Calculated properties

When Ni2AgAuSe8 (nickel silver gold selenide) (space group C2/m, no. 12) is calculated with r2SCAN, the heat of formation is -0.2 eV atom⁻¹.